Computed values

With PBE0-D3(BJ)//ωB97X-D3(BJ), we obtain for the gas-phase dissociative electron attachment e⁻ + Mo(CO)(PMe3) → Mo(PMe3)⁻ (as loosely held pieces) + CO (remark: not checked against measurements) a 0 K thermochemical limit for the reaction of 1.64 eV.

With PBE0-D3(BJ)//ωB97X-D3(BJ), we obtain for the gas-phase dissociative electron attachment e⁻ + Ti(NMe2)3(OSiH3) → Ti(NMe2)2(OSiH3) + NMe2⁻ (remark: not checked against measurements) a 0 K thermochemical limit for the reaction of 2.81 eV.

Calculations on the gas-phase dissociative electron attachment e⁻ + GaMe3(SMe2) → GaMe2(SMe2)⁻ (as loosely held pieces) + CH3 with CCSD(T)//ωB97X-D3(BJ) (remark: not checked against measurements) yield a 0 K thermochemical limit for the reaction of 2.52 eV.

Calculations on the gas-phase ion-pair formation e⁻ + InMe3(OMe2) → InMe3⁻ + Me2O⁺ + e⁻ with CCSD(T)//ωB97X-D3(BJ) (remark: not checked against measurements) yield a 0 K thermochemical limit for the reaction of 10.22 eV.

With PBE0-D3(BJ)//ωB97X-D3(BJ), we obtain for the gas-phase dissociative ionization e⁻ + CoCp(CO)(NCMe) → CoCp(CO)⁺ + MeCN + 2 e⁻ (NCMe: acetonitrile) (remark: not checked against measurements; a ground state's spin is unsure) a 0 K thermochemical limit for the reaction of 7.72 eV.

With ωB97M-V//ωB97X-D3(BJ), we obtain for the gas-phase ion-pair formation e⁻ + BMe2(dmp) → BMe2⁻ + dmp⁺ (rearranged) + e⁻ (dmp: 3-dimethylaminopropyl) (remark: not checked against measurements) a 0 K thermochemical limit for the reaction of 9.86 eV.

With CCSD(T)//ωB97X-D3(BJ), we obtain for the gas-phase ion-pair formation e⁻ + GaMe2Ph → GaMe2⁺ + Ph⁻ + e⁻ (remark: not checked against measurements) a 0 K thermochemical limit for the reaction of 8.68 eV.

With CCSD(T)//ωB97X-D3(BJ), we obtain for the gas-phase dissociative electron attachment e⁻ + LaCl2(NEt2) → LaCl2⁻ + NEt2 (remark: not checked against measurements) a 0 K thermochemical limit for the reaction of 2.39 eV.

With CCSD(T)//ωB97X-D3(BJ), we obtain for the dissociative attachment process e + LaCl<sub>3</sub>(CO) → Cl + LaCl<sub>2</sub>(CO)⁻ in the gas phase (remark: not checked against measurements) a 0 K thermochemical limit for the reaction of 3.73 eV.

With PBE0-D3(BJ)//ωB97X-D3(BJ), we obtain for the gas-phase dissociative electron attachment e⁻ + CoH(cod) → Co(cod) + H⁻ (cod: 1,5-cyclooctadiene) (remark: not checked against measurements; a ground state's spin is unsure) a 0 K thermochemical limit for the reaction of 2.02 eV.

Calculations on the gas-phase dissociative ionization e⁻ + SbH2(NiPr2) → SbH(NiPr2) + H⁺ + 2 e⁻ with CCSD(T)//ωB97X-D3(BJ) (remark: not checked against measurements) yield a 0 K thermochemical limit for the reaction of 16.20 eV.

With PBE0-D3(BJ)//ωB97X-D3(BJ), we obtain for the gas-phase dissociative ionization e⁻ + MnCp(CO)(PH3) → MnCp(PH3) + CO⁺ + 2 e⁻ (remark: not checked against measurements; a ground state's spin is unsure) a 0 K thermochemical limit for the reaction of 15.23 eV.